Calculated properties

According to WC, NiO [Fm-3m] (remark: not the ground state) has an electronic DOS in a window of about ±0.2 eV centered on the Fermi energy of 0.728 states/eV per atom, a mean magnitude of the group velocity on the Fermi surface of 3.145 10⁵ m/s, a spin polarisation near the Fermi level of -7.16 % and a highest spin magnetic moment among all atomic sites of 1.275 μB. Experiment gives it an ordered moment of 1.8 μB (for Ni, neutron diffraction).
At the HSE06+D3(BJ) level, Hf2ZrSnS8 [P1, #1] (at 1.5 GPa) shows a theoretical lowest direct band-gap energy E_dir of 1.514 eV.
According to PBEsol, Fe7Pt2Ni5 [P4/mmm, #123] has a formation energy per atom of -0.06 eV/atom.
According to PBEsol, Sn3Ge5Te8 [Cm, #8] has an a-axis lattice constant of 7.461 angstrom, a lattice constant b of 4.252 angstrom, a length of lattice vector c of 28.09 angstrom, a calculated density of 6.504 g/cm³, an average nearest-neighbor distance ⟨dNN⟩ of 2.900 angstrom and an angle β between the conventional lattice vectors a and c of 94.52 °.
According to PBEsol, BaLaNO [R3m, #160] (-2.4% biaxial strain in the (0001) plane) has a harmonic average of the effective mass of holes over crystal directions of 1.028 m₀, a strain energy per atom of 13.58 meV/atom and a direction-averaged in-plane stress σip (positive for tension) of -4.674 GPa.
According to vdW-DF3-opt1, K2TeCl4Br2 [I4/mmm, #139] has a formation energy per atom of -1.39 eV/atom.
According to CHGNet 0.3.0 (machine-learned potential), hexagonal Mn5Ge3 (-1.2% biaxial strain in the (0001) plane) has an atomic volume of 13.6 A^3/atom.
According to BEEF-vdW, TaPt8 [I4/mmm] has an electronic DOS in a window of about ±0.2 eV centered on the Fermi energy of 0.921 states/eV per atom.